With r²SCAN, we obtain for the (101) surface of oP10-chromium tetraboride a r²SCAN ΔE_ads(H) of -0.71 eV, a r²SCAN ΔE_ads(Cl) of -1.10 eV and a r²SCAN adsorption energy difference ΔE_H* − ΔE_Cl* of 0.38 eV.

With r²SCAN, we obtain for the (010) surface of Zr3BeO (Cmcm) a r²SCAN ΔE_ads(H) of -1.18 eV.

With r²SCAN, we obtain for the (010) surface of PdGe2 (Pnnm) a r²SCAN ΔE_ads(H) of -0.15 eV, a DFT-r2SCAN CO adsorption energy of -0.681 eV and an E_ads(H) − E_ads(CO) (r²SCAN) of 0.53 eV.

Calculations on the (101) surface of fct CoPt with r²SCAN yield a r²SCAN ΔE_ads(H) of -0.54 eV, a r²SCAN ΔE_ads(S) of -1.796 eV and a r²SCAN adsorption energy difference ΔE_H* − ΔE_S* of 1.26 eV.

Calculations on the (110) surface of Ti2ReZn (Fm-3m) with r²SCAN yield a r²SCAN ΔE_ads(H) of -1.18 eV, a r²SCAN ΔE_ads(N) of -2.37 eV and a r²SCAN adsorption energy difference ΔE_H* − ΔE_N* of 1.193 eV.

Calculations on the (100) surface of B1 tantalum carbide with r²SCAN yield a r²SCAN ΔE_ads(H) of -0.027 eV.

Calculations on Zr3Si (P42/n) with r²SCAN (remark: −1.43 eV on another face) yield a r²SCAN ΔE_ads(H) of -1.16 eV.

With r²SCAN, we obtain for the (111) surface of NaTl-type LiCd a r²SCAN ΔE_ads(H) of 0.16 eV, a r²SCAN ΔE_ads(S) of -1.78 eV and a r²SCAN adsorption energy difference ΔE_H* − ΔE_S* of 1.94 eV.

With r²SCAN, we obtain for Y4InTe3 (Cmmm) a r²SCAN ΔE_ads(H) of -0.31 eV.

With r²SCAN, we obtain for the (10-10) surface of ZrMn2 (P63/mmc) a r²SCAN ΔE_ads(H) of -0.97 eV, a r²SCAN ΔE_ads(N) of -2.52 eV and a r²SCAN adsorption energy difference ΔE_H* − ΔE_N* of 1.55 eV.

With r²SCAN, we obtain for the (110) surface of half-Heusler HfCoBi (F-43m) a r²SCAN ΔE_ads(H) of -1.46 eV, a DFT-r2SCAN OH adsorption energy of -2.261 eV and an E_ads(H) − E_ads(OH) (r²SCAN) of 0.80 eV.

With r²SCAN, we obtain for the (102) surface of Cu2CdGeTe4 (I-42m) (slab: large) a r²SCAN ΔE_ads(H) of -0.44 eV, a r²SCAN ΔE_ads(S) of 0.30 eV and a r²SCAN adsorption energy difference ΔE_H* − ΔE_S* of -0.74 eV.

With r²SCAN, we obtain for the (131) surface of TiNb5C5 (Cm) (slab: large) a r²SCAN ΔE_ads(H) of -0.74 eV, a r²SCAN ΔE_ads(Cl) of -2.15 eV and a r²SCAN adsorption energy difference ΔE_H* − ΔE_Cl* of 1.41 eV.

Calculations on the (001) surface of Mn14FeCo (P4/mmm) with r²SCAN yield a r²SCAN ΔE_ads(H) of -0.57 eV, a r²SCAN ΔE_ads(N) of -1.99 eV and a r²SCAN adsorption energy difference ΔE_H* − ΔE_N* of 1.42 eV.

With r²SCAN, we obtain for the (113) surface of Fe3Ni8 (C2/m) a r²SCAN ΔE_ads(H) of -0.65 eV, a r²SCAN ΔE_ads(S) of -2.11 eV and a r²SCAN adsorption energy difference ΔE_H* − ΔE_S* of 1.46 eV.

With r²SCAN, we obtain for the (01-15) surface of LiMoN2 (R3m) a r²SCAN ΔE_ads(H) of -0.46 eV, a DFT-r2SCAN OH adsorption energy of -1.078 eV and an E_ads(H) − E_ads(OH) (r²SCAN) of 0.62 eV.

With r²SCAN, we obtain for the (01-11) surface of FeNiCuGe2 (P3m1) (slab: large) a r²SCAN ΔE_ads(H) of -0.18 eV.

Calculations on the (110) surface of MnSn2 (I4/mcm) with r²SCAN yield a r²SCAN ΔE_ads(H) of -0.18 eV, a r²SCAN ΔE_ads(Cl) of -1.23 eV and a r²SCAN adsorption energy difference ΔE_H* − ΔE_Cl* of 1.05 eV.

Calculations on the (001) surface of Pd5AuTe (P4/mmm) with r²SCAN yield a r²SCAN ΔE_ads(H) of -0.48 eV, a DFT-r2SCAN CO adsorption energy of -1.723 eV and an E_ads(H) − E_ads(CO) (r²SCAN) of 1.25 eV.

With r²SCAN, we obtain for the (111) surface of pyrite-type iridium oxide a r²SCAN ΔE_ads(H) of -1.07 eV, a r²SCAN ΔE_ads(S) of -0.15 eV and a r²SCAN adsorption energy difference ΔE_H* − ΔE_S* of -0.92 eV.

Calculations on the (10-10) surface of Zr6MnBi2 (P-62m) with r²SCAN yield a r²SCAN ΔE_ads(H) of -1.244 eV.

With r²SCAN, we obtain for the (100) surface of ZrVIr (Amm2) (slab: large) a r²SCAN ΔE_ads(H) of -1.074 eV.

Calculations on the (110) surface of ZrTaTc2 (Fm-3m) with r²SCAN yield a r²SCAN ΔE_ads(H) of -1.10 eV, a DFT-r2SCAN OH adsorption energy of -1.994 eV and an E_ads(H) − E_ads(OH) (r²SCAN) of 0.89 eV.

With r²SCAN, we obtain for the (10-11) surface of Au2BiSb3 (R-3) a r²SCAN ΔE_ads(H) of 0.29 eV, a r²SCAN ΔE_ads(S) of 0.01 eV and a r²SCAN adsorption energy difference ΔE_H* − ΔE_S* of 0.28 eV.

Calculations on the (100) surface of ScZr3N4 (Pm-3m) with r²SCAN yield a r²SCAN ΔE_ads(H) of -0.366 eV.

Calculations on the (010) surface of CsLaMnSe3 (Cmcm) with r²SCAN yield a r²SCAN ΔE_ads(H) of 0.75 eV, a r²SCAN ΔE_ads(N) of 2.49 eV and a r²SCAN adsorption energy difference ΔE_H* − ΔE_N* of -1.74 eV.

Calculations on the (110) surface of Heusler Co2NbAl with r²SCAN yield a r²SCAN ΔE_ads(H) of -1.00 eV, a r²SCAN ΔE_ads(S) of -3.44 eV and a r²SCAN adsorption energy difference ΔE_H* − ΔE_S* of 2.44 eV.

Calculations on the (201) surface of Hf4C3O (Cmmm) with r²SCAN yield a r²SCAN ΔE_ads(H) of -0.22 eV, a r²SCAN ΔE_ads(N) of -0.35 eV and a r²SCAN adsorption energy difference ΔE_H* − ΔE_N* of 0.13 eV.

With r²SCAN, we obtain for the (101) surface of PuMoC2 (Pnma) a r²SCAN ΔE_ads(H) of -0.52 eV, a DFT-r2SCAN OH adsorption energy of -1.972 eV and an E_ads(H) − E_ads(OH) (r²SCAN) of 1.46 eV.

With r²SCAN, we obtain for the (130) surface of Hf2ZrSnN (Cmcm) a r²SCAN ΔE_ads(H) of -1.32 eV.

Calculations on the (010) surface of BaNiAs2 (Cmcm) with r²SCAN yield a r²SCAN ΔE_ads(H) of -0.701 eV, a DFT-r2SCAN CO adsorption energy of -2.00 eV and an E_ads(H) − E_ads(CO) (r²SCAN) of 1.30 eV.

With r²SCAN, we obtain for the (001) surface of FeB-type zirconium monogermanide (slab: large) a r²SCAN ΔE_ads(H) of -0.15 eV.